First-principles data

Calculations on rhombohedral Al$_5$Ga$_2$ (R$\bar{3}$m) with r²SCAN yield a net magnetic moment μ of 0.0 μB per atom.
Calculations on cubic Ta$_4$BaK$_3$O$_{12}$ (Im$\bar{3}$m) with r²SCAN yield a net magnetic moment μ of 0.0 μB per atom.
With r2SCAN+U, we obtain for Mg8Ni5O14 (P-1) a net magnetic moment μ of 0.0 μB per atom.
With r²SCAN, we obtain for triclinic Ti$_4$Sc$_9$N$_{14}$ (P$\bar{1}$) a net magnetic moment μ of 0.0 μB per atom.
With r²SCAN, we obtain for tetragonal Be$_3$Co$_4$Ti (P4/mmm) a net magnetic moment μ of 0.0 μB per atom.
With r²SCAN, we obtain for monoclinic ordered RbGa$_{0.5}$Al$_{0.5}$Sn$_2$ (P2$_1$) a net magnetic moment μ of 0.0 μB per atom.
Calculations on LiSnMoF6 (P-31c) with r2SCAN+U (remark: the magnetic order is undecided) yield a net magnetic moment μ of 0.3 μB per atom.
With r²SCAN, we obtain for trigonal Sn$_3$CuTaHf$_4$ (P$\bar{3}$1m) a net magnetic moment μ of 0.0 μB per atom.
Calculations on CaN2Sn (I-42d, #122) with r2SCAN+rVV10 yield a net magnetic moment μ of 0.0 μB per atom.
With r²SCAN, we obtain for Li2CuNbSe2S2 (Cmm2) a net magnetic moment μ of 0.0 μB per atom.
Calculations on tetragonal ReCsO$_4$ (I4$_1$/a) with r2SCANh yield a net magnetic moment μ of 0.0 μB per atom.
With r2SCAN+rVV10, we obtain for orthorhombic ZnRbBrCl$_2$ (Pnma) a net magnetic moment μ of 0.0 μB per atom.